DFT (PBEsol) predicts that Sr2SeTe (P4/mmm) (remark: without LO-TO splitting) has a highest Γ-point phonon frequency of 154 cm⁻¹.